HSE gives Ag2W6O19 in Cmc21 a magnetic moment per atom of 0.00 Bohr magnetons per atom. r²SCAN predicts that Co2 In1 Nb1 in Fm-3m, #225 has a magnetic moment per atom of 0.50 Bohr magnetons per atom. r²SCAN+rVV10 gives Cu3Ga2Sb3 in Imm2 a magnetic moment per atom of 0.00 Bohr magnetons per atom. r²SCAN+U predicts that copper aluminate in I41/amd, #141 has a magnetic moment per atom of 0.00 Bohr magnetons per atom. r²SCAN+rVV10 gives Ag1 Ge1 Si1 Te4 in P4/nmm, #129 a magnetic moment per atom of 0.00 Bohr magnetons per atom. r²SCAN gives F4 Rh3 in P-1, #2 (remark: the magnetic order is undecided) a magnetic moment per atom of 0.03 Bohr magnetons per atom. r²SCAN predicts that Al4 Mg1 Sb5 in I-4, #82 has a magnetic moment per atom of 0.00 Bohr magnetons per atom. r²SCAN+U gives α-PbO2-type manganese(II) fluoride a magnetic moment per atom of 0.00 Bohr magnetons per atom. r²SCAN gives O5 Sr1 Y2 Zn1 in P4/ncc, #130 a magnetic moment per atom of 0.00 Bohr magnetons per atom. r²SCAN gives TaRe2C in I4/mmm a magnetic moment per atom of 0.00 Bohr magnetons per atom. r²SCAN predicts that Hf4 N9 Na2 V3 in C2/m, #12 has a magnetic moment per atom of 0.00 Bohr magnetons per atom. r²SCAN+rVV10 gives Ag3 Bi3 Ni1 Sc1 in Pmmn, #59 a magnetic moment per atom of 0.00 Bohr magnetons per atom. HSE06+D3 predicts that Y2ZrGeSe6 in P-1 has a magnetic moment per atom of 0.00 Bohr magnetons per atom. r²SCAN+U predicts that F5 Mn1 Ru1 in P-1, #2 has a magnetic moment per atom of 0.00 Bohr magnetons per atom. r²SCAN+rVV10 gives Pd5 Te3 in Pmmn, #59 a magnetic moment per atom of 0.00 Bohr magnetons per atom. r²SCAN predicts that B3 Ti7 in P63/mcm, #193 has a magnetic moment per atom of 0.00 Bohr magnetons per atom. r²SCAN+U predicts that Ni1 O5 Zr2 in C2/c, #15 has a magnetic moment per atom of 0.00 Bohr magnetons per atom. r²SCAN gives magnesium scandium sulfide in Cmc21, #36 a magnetic moment per atom of 0.00 Bohr magnetons per atom. r²SCAN gives La2 O5 Pt1 in P-1, #2 a magnetic moment per atom of 0.00 Bohr magnetons per atom. r²SCAN predicts that CuV12O30 in C2/m (remark: the magnetic order is undecided) has a magnetic moment per atom of 0.02 Bohr magnetons per atom. r²SCAN predicts that N4 W1 Y2 in I4/mmm, #139 has a magnetic moment per atom of 0.00 Bohr magnetons per atom. r²SCAN predicts that Ge1 Mn2 Sr1 in P4/nmm, #129 has a magnetic moment per atom of 0.45 Bohr magnetons per atom. r²SCAN predicts that boron phosphide in Pa-3, #205 has a magnetic moment per atom of 0.00 Bohr magnetons per atom. r²SCAN gives Mn1 O3 Sr2 in Immm, #71 (remark: the magnetic order is undecided) a magnetic moment per atom of 0.58 Bohr magnetons per atom.